1. Ti2HfCN2 (No. 156): PET-OMAD-S (machine-learned potential) formation energy per atom -1.64 eV/atom
2. VAl5 (R-3c), +2% biaxial strain in the (0001) plane, other dimensions held: PBEsol theoretical bandgap energy 0.00 eV
3. Sn3S2Se4 (No. 156), uniaxially strained by -0.75% along [1-100]: r2SCAN+D3(BJ) direction-averaged hole mass m_h (harmonic mean) 0.600 m_e, E_strain 0.494 meV atom⁻¹, σ (uniaxial, tension positive) -0.810 GPa
4. MnCoSb2As2 (No. 6), pressure: 8 GPa: LDA DOS within ~0.2 eV of E_F 0.633 states/eV per atom, spin polarisation near the Fermi level -46.38 %, maximum site-projected spin moment 0.664 μB
5. O3-sodium chromium oxide: MACE-MPA-0+D3(BJ) (machine-learned potential) (remark: not the ground state) wavenumber of the lowest-lying optical phonon at the Brillouin zone centre (negative if imaginary) 181.8 cm^-1
6. ZnSnS3 (No. 156), input structure in space group P3m1: HSE06@PBE theoretical minimum direct band gap 1.953 eV
7. LiAg3 (No. 65): revPBE (remark: doubtful: it relaxed to a cell whose proportions differ from the given one's by over 8%) volume 18.0 Å^3/atom
8. Bi2RuFeO6 (No. 12): HSE03 maximum site-projected spin moment 4.139 μB